Computed values

Within RPBE, molybdenum at the Σ5 (310)[001] symmetric tilt grain boundary in fcc iridium (one solute atom per 0.94 nm²) (remark: the same calculation in r2SCAN missed its lab check) is found to have a lowest segregation energy, referenced to a substitutional site in bulk Ir (negative values favour segregation) of -0.26 eV.